Relaxed structures from a DFT study of Cd on Ga's site at the Ga core of the 30° Shockley partial in GaAs (F-43m)

They can include metastable forms and reference structures, such as a clean host or a free molecule. Learned potentials proposed many of the starting structures, and made any amorphous part.

The defect in the perfect supercell (As288CdGa287), relaxed in r2SCAN:
576
Lattice="20.8284 -19.6372 0 20.8284 19.6372 0 0 0 16.0337" pbc="T T T"
As 20.827 -17.183 0
Ga 23.14 -16.366 0.001
As 16.2 -13.905 0.001
As 23.139 -13.911 0.001
Ga 18.514 -13.09 0.001
Ga 25.452 -13.094 0.001
As 11.571 -10.635 0
As 18.512 -10.635 0.001
As 25.449 -10.64 0.002
Ga 13.885 -9.818 0.001
Ga 20.827 -9.819 0.001
Ga 27.763 -9.821 -0.001
As 13.885 -7.362 0
As 20.824 -7.364 0.001
As 27.737 -7.366 0.017
Ga 9.257 -6.544 0
Ga 16.199 -6.545 0.001
Ga 23.138 -6.547 0.001
As 9.258 -4.089 0
As 16.201 -4.09 0
As 23.144 -4.092 0
Ga 4.627 -3.272 0
Ga 11.571 -3.271 0
Ga 18.516 -3.274 0
Ga 25.461 -3.277 -0.001
As 4.628 -0.818 0
As 11.572 -0.816 0
As 18.516 -0.819 -0.001
As 25.46 -0.821 0
As 32.392 -0.789 0.014
As 39.344 -0.819 -0.001
Ga -0.002 -0.002 0.001
Ga 6.942 0.001 0.001
Ga 13.886 0.002 0
Ga 20.831 -0.001 0
Ga 27.776 -0.004 -0.001
Ga 34.714 0.004 0
As 6.943 2.455 0
As 13.886 2.457 -0.001
As 20.83 2.454 -0.001
As 27.772 2.453 0
As 34.715 2.462 0.002
Ga 9.257 3.275 0.001
Ga 16.201 3.274 -0.001
Ga 23.144 3.272 0
Ga 30.085 3.275 0.001
Ga 37.029 3.276 0.001
As 9.257 5.728 -0.001
As 16.201 5.727 -0.001
As 23.144 5.727 -0.001
As 30.085 5.732 0
Ga 18.513 6.548 0.001
Ga 25.457 6.546 0
Ga 32.399 6.546 0.001
Ga 11.571 6.558 0
As 18.514 9.002 -0.001
As 25.458 9.001 0
Ga 13.902 9.816 0.03
Ga 20.826 9.82 0.001
Ga 27.77 9.82 0
As 20.832 12.275 -0.001
As 27.773 12.275 0
Ga 16.211 13.074 0.031
Ga 23.143 13.091 -0.001
As 23.143 15.547 0
Ga 18.504 16.359 -0.001
As 13.947 12.235 0.095
Ga 19.669 -16.366 2.005
As 19.669 -13.91 2.005
As 26.614 -13.909 2.004
Ga 15.042 -13.09 2.006
Ga 21.983 -13.093 2.005
As 15.042 -10.634 2.005
As 21.981 -10.638 2.006
As 28.929 -10.634 2.002
Ga 10.413 -9.818 2.005
Ga 17.356 -9.818 2.005
Ga 24.295 -9.821 2.006
As 10.415 -7.362 2.003
As 17.355 -7.363 2.005
As 24.282 -7.366 2.011
As 31.248 -7.359 1.994
Ga 33.581 -6.566 2.02
Ga 12.728 -6.545 2.004
Ga 19.669 -6.546 2.005
Ga 26.592 -6.55 2.014
As 5.786 -4.089 2.004
As 12.729 -4.089 2.004
As 19.672 -4.092 2.004
As 26.615 -4.093 2.005
As 33.556 -4.098 1.995
Ga 8.099 -3.272 2.004
Ga 15.043 -3.272 2.004
Ga 21.988 -3.274 2.004
Ga 28.935 -3.281 1.996
Ga 35.868 -3.281 1.997
As 1.159 -0.817 2.005
As 8.1 -0.817 2.004
As 15.044 -0.817 2.004
As 21.988 -0.819 2.003
As 28.93 -0.82 2.005
As 35.87 -0.821 2.002
Ga 3.471 0.001 2.005
Ga 10.414 0.001 2.005
Ga 17.359 -0.001 2.003
Ga 24.303 -0.002 2.003
Ga 31.238 0.016 2.013
Ga 38.183 -0.003 2.003
As 3.472 2.455 2.005
As 10.415 2.455 2.005
As 17.359 2.453 2.003
As 24.302 2.453 2.003
As 31.239 2.469 2.01
As 38.185 2.454 2.005
Ga 5.785 3.274 2.005
Ga 12.728 3.275 2.004
Ga 19.673 3.273 2.004
Ga 26.616 3.271 2.005
Ga 33.556 3.275 2.006
As 12.73 5.728 2.003
As 19.673 5.727 2.003
As 26.615 5.727 2.004
As 33.556 5.732 2.006
Ga 8.1 6.549 2.003
Ga 15.052 6.529 2.016
Ga 21.986 6.546 2.004
Ga 28.927 6.547 2.005
As 15.056 8.973 2.02
As 21.988 9.001 2.003
As 28.928 9.003 2.004
Ga 10.418 9.824 1.998
Ga 17.361 9.817 2.01
Ga 24.3 9.819 2.004
As 17.393 12.272 2.021
As 24.304 12.274 2.003
Ga 19.693 13.09 2.017
Ga 26.615 13.093 2.004
As 19.674 15.546 2.003
Ga 21.984 16.365 2.005
As 20.828 -17.183 4.009
Ga 23.142 -16.364 4.009
As 16.198 -13.91 4.009
As 23.142 -13.909 4.009
Ga 18.512 -13.092 4.009
Ga 25.457 -13.091 4.009
As 11.57 -10.634 4.009
As 18.511 -10.637 4.009
As 25.456 -10.636 4.009
Ga 13.884 -9.817 4.009
Ga 20.825 -9.819 4.01
Ga 27.772 -9.818 4.007
As 13.884 -7.362 4.008
As 20.82 -7.364 4.012
As 27.77 -7.363 4.007
Ga 30.091 -6.552 3.999
Ga 9.259 -6.544 4.008
Ga 16.197 -6.545 4.008
Ga 23.133 -6.547 4.014
As 9.258 -4.089 4.008
As 16.2 -4.09 4.008
As 23.143 -4.092 4.009
As 30.088 -4.094 4.005
As 37.028 -4.094 4.006
Ga 4.629 -3.271 4.009
Ga 11.571 -3.272 4.008
Ga 18.515 -3.274 4.008
Ga 25.459 -3.275 4.008
Ga 32.406 -3.28 3.999
As 4.63 -0.816 4.009
As 11.572 -0.817 4.008
As 18.516 -0.82 4.007
As 25.457 -0.819 4.009
As 32.399 -0.819 4.007
As 39.342 -0.82 4.008
Ga -0.002 -0.001 4.009
Ga 6.943 0.002 4.009
Ga 13.886 0.001 4.008
Ga 20.83 -0.001 4.008
Ga 27.773 -0.004 4.008
Ga 34.714 -0.004 4.007
As 6.944 2.457 4.009
As 13.887 2.455 4.008
As 20.831 2.453 4.007
As 27.771 2.454 4.009
As 34.713 2.454 4.009
Ga 9.258 3.276 4.009
Ga 16.205 3.263 4.012
Ga 23.144 3.272 4.008
Ga 30.082 3.279 4.013
Ga 37.027 3.271 4.009
As 9.258 5.73 4.008
As 16.209 5.713 4.016
As 23.145 5.727 4.007
As 30.083 5.734 4.011
Ga 11.574 6.55 4.008
Ga 18.519 6.543 4.011
Ga 25.458 6.546 4.008
Ga 32.398 6.547 4.01
As 11.574 9.003 4.006
As 18.522 8.996 4.011
As 25.459 9.001 4.007
Ga 13.892 9.816 4.01
Ga 20.834 9.817 4.011
Ga 27.771 9.821 4.008
As 13.891 12.271 4.029
As 20.849 12.272 4.016
As 27.775 12.276 4.007
Ga 16.206 13.085 4.01
Ga 23.155 13.093 4.013
As 23.146 15.548 4.008
Ga 18.513 16.36 4.007
Ga 19.67 -16.365 6.013
As 19.67 -13.91 6.013
As 26.615 -13.908 6.013
Ga 15.041 -13.092 6.013
Ga 21.984 -13.091 6.013
As 15.04 -10.636 6.013
As 21.984 -10.637 6.013
As 28.93 -10.634 6.013
Ga 10.413 -9.816 6.013
Ga 17.354 -9.819 6.013
Ga 24.299 -9.818 6.013
As 10.414 -7.361 6.013
As 17.35 -7.363 6.013
As 24.298 -7.364 6.013
As 31.243 -7.361 6.012
Ga 33.562 -6.55 6.013
Ga 12.727 -6.544 6.013
Ga 19.663 -6.546 6.013
Ga 26.616 -6.549 6.013
As 5.788 -4.089 6.013
As 12.729 -4.089 6.013
As 19.671 -4.091 6.013
As 26.616 -4.092 6.012
As 33.555 -4.092 6.011
Ga 8.101 -3.271 6.013
Ga 15.043 -3.272 6.013
Ga 21.986 -3.273 6.013
Ga 28.934 -3.279 6.012
Ga 35.871 -3.28 6.012
As 1.158 -0.818 6.013
As 8.101 -0.816 6.013
As 15.044 -0.818 6.013
As 21.986 -0.818 6.012
As 28.93 -0.821 6.012
As 35.87 -0.821 6.012
Ga 3.471 0.001 6.013
Ga 10.415 0.002 6.013
Ga 17.361 -0.007 6.013
Ga 24.3 -0.001 6.013
Ga 31.245 -0.004 6.012
Ga 38.184 -0.003 6.013
As 17.363 2.445 6.013
As 3.472 2.456 6.013
As 10.416 2.457 6.013
As 24.3 2.455 6.013
As 31.241 2.455 6.012
As 38.184 2.454 6.013
Ga 5.786 3.275 6.013
Ga 12.73 3.275 6.013
Ga 19.675 3.269 6.013
Ga 26.614 3.272 6.013
Ga 33.555 3.271 6.013
As 12.73 5.729 6.013
As 19.678 5.723 6.013
As 26.614 5.728 6.013
As 33.555 5.728 6.013
Ga 8.101 6.549 6.013
Ga 15.047 6.541 6.013
Ga 21.99 6.544 6.013
Ga 28.925 6.552 6.013
As 15.049 8.994 6.013
As 21.993 8.998 6.013
As 28.927 9.006 6.013
Ga 10.419 9.821 6.012
Ga 17.361 9.816 6.013
Ga 24.305 9.818 6.013
As 17.367 12.272 6.012
As 24.314 12.273 6.013
Ga 19.679 13.09 6.013
Ga 26.623 13.094 6.013
As 19.673 15.546 6.012
Ga 21.986 16.364 6.013
As 20.828 -17.182 8.017
Ga 23.142 -16.364 8.017
As 16.198 -13.909 8.017
As 23.142 -13.909 8.017
Ga 18.512 -13.092 8.017
Ga 25.457 -13.09 8.017
As 11.57 -10.634 8.017
As 18.511 -10.637 8.016
As 25.457 -10.636 8.017
Ga 13.884 -9.817 8.017
Ga 20.825 -9.819 8.016
Ga 27.773 -9.817 8.019
As 13.884 -7.362 8.017
As 20.82 -7.364 8.014
As 27.77 -7.363 8.017
Ga 30.091 -6.551 8.025
Ga 9.259 -6.544 8.018
Ga 16.197 -6.545 8.018
Ga 23.133 -6.547 8.012
As 9.258 -4.089 8.017
As 16.2 -4.09 8.017
As 23.143 -4.092 8.016
As 30.088 -4.093 8.018
As 37.028 -4.093 8.018
Ga 4.629 -3.271 8.017
Ga 11.571 -3.272 8.017
Ga 18.515 -3.275 8.018
Ga 25.459 -3.275 8.017
Ga 32.406 -3.28 8.024
As 4.63 -0.816 8.016
As 11.572 -0.817 8.017
As 18.516 -0.82 8.019
As 25.457 -0.819 8.015
As 32.398 -0.819 8.017
As 39.342 -0.819 8.017
Ga -0.002 -0.001 8.017
Ga 6.943 0.002 8.017
Ga 13.886 0.001 8.017
Ga 20.831 -0.001 8.018
Ga 27.772 -0.004 8.017
Ga 34.713 -0.004 8.018
As 6.944 2.457 8.017
As 13.887 2.455 8.017
As 20.831 2.453 8.018
As 27.771 2.454 8.016
As 34.713 2.454 8.016
Ga 9.258 3.276 8.017
Ga 16.204 3.263 8.014
Ga 23.145 3.272 8.018
Ga 30.082 3.28 8.012
Ga 37.027 3.271 8.017
As 9.258 5.731 8.018
As 16.209 5.714 8.011
As 23.145 5.727 8.018
As 30.083 5.735 8.015
Ga 11.574 6.55 8.018
Ga 18.519 6.543 8.016
Ga 25.458 6.546 8.018
Ga 32.398 6.548 8.016
As 11.573 9.004 8.019
As 18.522 8.997 8.015
As 25.459 9.001 8.018
Ga 13.892 9.815 8.016
Ga 20.834 9.817 8.016
Ga 27.771 9.821 8.018
As 13.891 12.271 7.996
As 20.848 12.272 8.009
As 27.775 12.276 8.019
Ga 16.206 13.086 8.015
Ga 23.155 13.093 8.014
As 23.146 15.548 8.017
Ga 18.513 16.361 8.018
Ga 19.669 -16.365 10.021
As 19.669 -13.91 10.021
As 26.614 -13.909 10.021
Ga 15.042 -13.089 10.02
Ga 21.983 -13.093 10.021
As 15.042 -10.634 10.021
As 21.981 -10.638 10.02
As 28.929 -10.634 10.023
Ga 10.414 -9.817 10.022
Ga 17.356 -9.818 10.021
Ga 24.294 -9.821 10.02
As 10.415 -7.362 10.022
As 17.355 -7.362 10.021
As 24.281 -7.366 10.014
As 31.247 -7.359 10.03
Ga 33.58 -6.564 10.005
Ga 12.728 -6.544 10.022
Ga 19.669 -6.546 10.021
Ga 26.591 -6.549 10.011
As 5.786 -4.089 10.021
As 12.729 -4.089 10.021
As 19.672 -4.092 10.021
As 26.614 -4.092 10.019
As 33.555 -4.097 10.028
Ga 8.1 -3.272 10.021
Ga 15.043 -3.272 10.022
Ga 21.987 -3.274 10.021
Ga 28.935 -3.28 10.028
Ga 35.868 -3.281 10.027
As 1.159 -0.817 10.02
As 8.1 -0.817 10.021
As 15.044 -0.817 10.022
As 21.988 -0.819 10.021
As 28.929 -0.82 10.019
As 35.87 -0.82 10.022
Ga 3.472 0.001 10.021
Ga 10.414 0.001 10.021
Ga 17.359 -0.001 10.023
Ga 24.303 -0.002 10.022
Ga 31.237 0.018 10.011
Ga 38.183 -0.003 10.023
As 3.472 2.456 10.021
As 10.414 2.455 10.021
As 17.359 2.453 10.023
As 24.302 2.453 10.022
As 31.239 2.471 10.015
As 38.185 2.454 10.021
Ga 5.785 3.275 10.021
Ga 12.728 3.275 10.022
Ga 19.673 3.273 10.022
Ga 26.616 3.272 10.022
Ga 33.557 3.276 10.019
As 12.73 5.729 10.022
As 19.673 5.727 10.022
As 26.615 5.727 10.022
As 33.556 5.732 10.02
Ga 8.1 6.549 10.023
Ga 15.051 6.529 10.011
Ga 21.987 6.546 10.022
Ga 28.928 6.547 10.022
As 15.056 8.974 10.006
As 21.988 9.001 10.022
As 28.928 9.003 10.022
Ga 10.418 9.824 10.027
Ga 17.361 9.817 10.017
Ga 24.3 9.819 10.022
As 17.393 12.272 10.003
As 24.304 12.274 10.022
Ga 19.693 13.09 10.01
Ga 26.615 13.093 10.023
As 19.674 15.547 10.021
Ga 21.985 16.365 10.021
As 13.947 12.236 11.929
As 20.828 -17.183 12.025
Ga 23.14 -16.366 12.025
As 16.2 -13.905 12.024
As 23.139 -13.911 12.025
Ga 18.514 -13.09 12.025
Ga 25.452 -13.094 12.025
As 11.571 -10.634 12.026
As 18.512 -10.635 12.025
As 25.449 -10.64 12.024
Ga 13.885 -9.818 12.026
Ga 20.827 -9.819 12.025
Ga 27.763 -9.821 12.027
As 13.885 -7.362 12.026
As 20.824 -7.364 12.025
As 27.735 -7.366 12.008
Ga 30.051 -6.566 12.033
Ga 9.257 -6.544 12.026
Ga 16.199 -6.545 12.026
Ga 23.138 -6.547 12.025
As 9.258 -4.089 12.025
As 16.2 -4.09 12.025
As 23.144 -4.092 12.025
As 30.094 -4.099 12.026
As 37.024 -4.097 12.03
Ga 4.627 -3.272 12.025
Ga 11.571 -3.271 12.026
Ga 18.516 -3.274 12.026
Ga 25.46 -3.277 12.026
Ga 32.404 -3.242 12.03
As 4.628 -0.818 12.025
As 11.572 -0.816 12.025
As 18.516 -0.819 12.026
As 25.46 -0.821 12.025
As 32.391 -0.787 12.008
As 39.344 -0.818 12.025
Ga -0.002 -0.002 12.024
Ga 6.942 0.001 12.025
Ga 13.886 0.002 12.026
Ga 20.831 -0.001 12.026
Ga 27.776 -0.004 12.026
Ga 34.714 0.004 12.026
As 6.943 2.455 12.025
As 13.886 2.457 12.026
As 20.831 2.454 12.026
As 27.772 2.454 12.025
As 34.715 2.462 12.023
Ga 9.257 3.275 12.025
Ga 16.201 3.274 12.027
Ga 23.145 3.272 12.026
Ga 30.085 3.276 12.025
Ga 37.029 3.276 12.024
As 9.257 5.728 12.026
As 16.201 5.727 12.027
As 23.144 5.727 12.026
As 30.085 5.732 12.025
Ga 18.513 6.548 12.026
Ga 25.457 6.546 12.026
Ga 32.399 6.547 12.025
Ga 11.571 6.558 12.026
As 11.574 9.01 12.032
As 18.514 9.002 12.026
As 25.458 9.001 12.026
Ga 13.902 9.816 11.999
Ga 20.827 9.821 12.026
Ga 27.77 9.82 12.026
As 20.832 12.275 12.027
As 27.773 12.275 12.026
Ga 16.211 13.074 11.994
Ga 23.143 13.091 12.027
As 23.143 15.547 12.026
Ga 18.504 16.36 12.025
Ga 19.677 -16.356 14.03
As 19.673 -13.903 14.03
As 26.6 -13.923 14.03
Ga 15.042 -13.091 14.03
Ga 21.986 -13.089 14.03
As 28.903 -10.666 14.03
As 15.042 -10.635 14.03
As 21.983 -10.635 14.03
Ga 10.414 -9.818 14.03
Ga 17.356 -9.818 14.03
Ga 24.297 -9.819 14.03
Ga 31.202 -9.823 14.03
As 10.415 -7.362 14.03
As 17.355 -7.363 14.03
As 24.292 -7.364 14.03
As 31.126 -7.404 14.028
Ga 26.608 -6.551 14.03
Ga 12.728 -6.545 14.03
Ga 19.669 -6.546 14.03
Cd 33.554 -6.546 14.031
As 5.786 -4.089 14.03
As 12.729 -4.089 14.03
As 19.672 -4.092 14.03
As 26.617 -4.094 14.029
As 33.56 -3.962 14.027
Ga 8.099 -3.271 14.03
Ga 15.043 -3.272 14.03
Ga 21.988 -3.274 14.03
Ga 28.937 -3.282 14.028
Ga 35.866 -3.239 14.029
As 1.155 -0.821 14.029
As 8.1 -0.816 14.03
As 15.044 -0.817 14.029
As 21.988 -0.819 14.029
As 28.932 -0.822 14.029
As 35.892 -0.785 14.029
Ga 3.467 -0.004 14.03
Ga 10.414 0.003 14.03
Ga 17.359 -0.001 14.03
Ga 24.303 -0.002 14.03
Ga 31.245 0.003 14.029
Ga 38.197 0.019 14.029
As 3.466 2.449 14.03
As 10.415 2.457 14.03
As 17.359 2.453 14.029
As 24.302 2.453 14.029
As 31.241 2.461 14.03
As 38.193 2.471 14.029
Ga 5.778 3.264 14.03
Ga 12.728 3.279 14.03
Ga 19.673 3.274 14.03
Ga 26.616 3.272 14.03
Ga 33.557 3.274 14.03
As 12.729 5.733 14.03
As 19.672 5.729 14.03
As 26.615 5.728 14.03
As 33.557 5.731 14.03
Ga 8.083 6.528 14.03
Ga 21.985 6.547 14.03
Ga 28.927 6.548 14.03
Ga 15.042 6.558 14.03
As 15.037 9.009 14.03
As 21.986 9.002 14.03
As 28.928 9.003 14.03
Ga 17.35 9.825 14.03
Ga 24.299 9.819 14.03
As 17.35 12.278 14.029
As 24.303 12.274 14.03
Ga 19.661 13.088 14.03
Ga 26.615 13.093 14.03
As 19.668 15.544 14.029
Ga 21.98 16.361 14.03
Ga 30.052 -6.567 16.025
As 30.094 -4.1 16.03
As 37.023 -4.097 16.027
Ga 32.404 -3.245 16.027
As 11.574 9.01 16.026
